Calculated properties

crystal  space group  case  method  remark  result
GeC3  P-4m2  -  GFN1-xTB (tight binding)  -  compression modulus 291 GPa
monoclinic Zr3Zn4In2  C2/m, no. 12  (010) surface, film thickness 8.8 Å  SG4  doubtful: it includes the strain energy of another functional's geometry  γ_surf 1.64 J m⁻²
CaIrGaSn  Cmc21  (110) surface, 11.8 Å film  r2SCAN  doubtful  density of states within about 0.2 eV of the Fermi energy 0.405 states/eV per atom
HfSn3S5Se3  Pm  neutral S vacancy (site 2 of 5), 36-atom cell, from the pure elements  r2SCAN+D3(BJ)  -  formation energy 3.08 eV
tetragonal Mg2Zr2Zn  I4/mmm, no. 139  -  SG4  -  density of states within about 0.4 eV of the Fermi energy 0.750 states/eV per atom
orthorhombic Ca2MgS3  Immm, no. 71  (001) surface, film thickness 11.6 Å  GW (G0W0@PBEsol)  -  computed direct band gap 3.939 eV
Al2MnWO8  Cmmm  Mg substituting for Al, 1 in 4  TASK  -  cell spin magnetic moment 4.998 Bohr magnetons; largest local magnetic moment (spin contribution) 3.029 Bohr magnetons
orthorhombic Cu2HgGeS2Se2  Fmm2, no. 42  (110) surface, film thickness 11.2 Å  HSE06  -  computed direct band gap 0.322 eV